compound & method & r_min(Zr–N), centre to ligand [Å] & largest Zr-N separation between central Zr and a ligand N [Å] & IAO charge on the central Zr [e] & QTAIM charge on the central Zr [e] \\
\hline
gaseous Zr(NHMe)(NMe2)3 & PBE0-D3(BJ) & 2.044 & 2.058 & 1.40 & 2.40 \\